Computed values

## Li-Pt-In-Ga compound LiPtInGa (F-43m), at the lattice parameters of LiPtAgGa
GGA-PBE results
lowest optical phonon at the zone centre (negative if imaginary): 131.1 cm⁻¹

## In2GaP3 (I-4m2), -1% biaxial strain in the (110) plane
PET-MAD-S 1.6 (machine-learned potential) results
lowest optical phonon at the zone centre (negative if imaginary): 66.42 cm⁻¹

## ZrWO4 (Pc)
SevenNet-l3i5 (machine-learned potential) results
lowest optical phonon at the zone centre (negative if imaginary): 87.58 cm⁻¹

## Fe2PdPt3Ni2 (Cmmm)
SevenNet-0 (machine-learned potential) results
lowest optical phonon at the zone centre (negative if imaginary): 43.50 cm⁻¹

## WSSe, free-standing 2D crystal, biaxial in-plane strain ε = +3%
AM05 results
lowest optical phonon at the zone centre (negative if imaginary): 191.2 cm⁻¹

## YInGa4N6 (Cm)
PET-MAD-S 1.6+D3(BJ) (machine-learned potential) results
lowest optical phonon at the zone centre (negative if imaginary): 117.5 cm⁻¹

## cadmium zinc sulfide Cd6ZnS7 (I-4m2)
PET-OMat-S+D3(BJ) (machine-learned potential) results
lowest optical phonon at the zone centre (negative if imaginary): 33.00 cm⁻¹

## AlF3 (Pm-3m)
PBE+D3(BJ) results
lowest optical phonon at the zone centre (negative if imaginary): 217.7 cm⁻¹
mean electronic relative permittivity: 1.895
long-wavelength refractive index (mean over directions): 1.376
birefringence (extraordinary less ordinary index): 0.000
lab value: AlF3 (R-3c): refractive index = 1.38 (average index)

## In4P3As (I-42m)
LDA results
lowest optical phonon at the zone centre (negative if imaginary): 60.19 cm⁻¹

## barium strontium cadmium arsenide BaSrCdAs2 (P3m1)
GGA-PBEsol results
lowest optical phonon at the zone centre (negative if imaginary): 53.38 cm⁻¹

## niobium cobalt telluride NbCoTe2, free-standing 2D crystal, biaxial in-plane strain ε = -2%
GGA-PBEsol results
lowest optical phonon at the zone centre (negative if imaginary): 50.81 cm⁻¹

## copper oxide CuO (P42/mmc), under uniaxial strain of +2% in the [110] direction, other dimensions fixed
PET-MAD-S 1.6 (machine-learned potential) results
lowest optical phonon at the zone centre (negative if imaginary): 171.7 cm⁻¹

## RuSe2 (Pnnm), -2.4% uniaxial strain along [010], other dimensions held
GGA-PBEsol results
lowest optical phonon at the zone centre (negative if imaginary): 126.2 cm⁻¹

## Co3PdSi8 (Cmmm)
SevenNet-l3i5 (machine-learned potential) results
lowest optical phonon at the zone centre (negative if imaginary): 32.90 cm⁻¹

## aluminum gallium phosphide AlGa3P4 (P-43m), ε_biax = +1.5% in the (001) plane
PET-OMAD-S (machine-learned potential) results
lowest optical phonon at the zone centre (negative if imaginary): 92.50 cm⁻¹

## α-PtO2 (P-3m1), ε_biax = +3.6% in the (0001) plane
rVV10 results
lowest optical phonon at the zone centre (negative if imaginary): 455.5 cm⁻¹

## Zn4SSe2Te (P3m1)
GGA-PBE results
lowest optical phonon at the zone centre (negative if imaginary): 36.19 cm⁻¹

## calcium titanium oxide CaTiO3 (P4mm)
GGA-PBEsol results
lowest optical phonon at the zone centre (negative if imaginary): 134.3 cm⁻¹

## SnSiO4 (Cmmm), ε_biax = +1.2% in the (010) plane
rigid-ion Morse (force field) results
lowest optical phonon at the zone centre (negative if imaginary): -239.8 cm⁻¹

## gallium phosphide GaP, free-standing 2D crystal
GFN1-xTB (tight binding) results
lowest optical phonon at the zone centre (negative if imaginary): -63.98 cm⁻¹

## zinc-blende SiGe, ε_biax = +0.75% in the (001) plane
Tersoff (force field) results
lowest optical phonon at the zone centre (negative if imaginary): 439.2 cm⁻¹

## BaSrHf2O6 (Imm2), at 10 GPa
r²SCAN results
lowest optical phonon at the zone centre (negative if imaginary): 15.68 cm⁻¹
mean electronic relative permittivity: 4.243
long-wavelength refractive index (mean over directions): 2.060

## Ga2AlAs2Sb (P3m1), uniaxial strain ε = +1% along [11-20]
r²SCAN results
lowest optical phonon at the zone centre (negative if imaginary): 50.22 cm⁻¹

## Pb3Tl2O5F2 (I4/mmm)
SevenNet-l3i5 (machine-learned potential) results
lowest optical phonon at the zone centre (negative if imaginary): -193.0 cm⁻¹

## W2MoO9 (Cmmm)
GGA-PBE results
lowest optical phonon at the zone centre (negative if imaginary): -414.4 cm⁻¹

## hafnium zirconium oxide HfZrO4 (P-4m2), +1.5% [001]/[110] shear strain
GGA-PBEsol results
lowest optical phonon at the zone centre (negative if imaginary): 98.91 cm⁻¹

## aluminum gallium phosphide AlGaP2 (P-4m2), under uniaxial strain of -2.25% in the [110] direction, other dimensions fixed
GGA-PBE results
lowest optical phonon at the zone centre (negative if imaginary): 118.8 cm⁻¹

## Si (Ia-3)
EDIP (force field) results
lowest optical phonon at the zone centre (negative if imaginary): 97.08 cm⁻¹

## AlBNP (P3m1), ε_biax = +1% in the (0001) plane
GGA-PBE results
lowest optical phonon at the zone centre (negative if imaginary): 182.8 cm⁻¹

## Ge2SSe (R-3m)
SevenNet-0 (machine-learned potential) results
lowest optical phonon at the zone centre (negative if imaginary): -152.0 cm⁻¹

## In3Sb3SeTe8 (Cm)
PET-OMat-S+D3(BJ) (machine-learned potential) results
lowest optical phonon at the zone centre (negative if imaginary): 30.55 cm⁻¹

## hafnium zirconium carbide HfZrC2 (P4/mmm)
PET-MAD-S 1.6 (machine-learned potential) results
lowest optical phonon at the zone centre (negative if imaginary): 165.0 cm⁻¹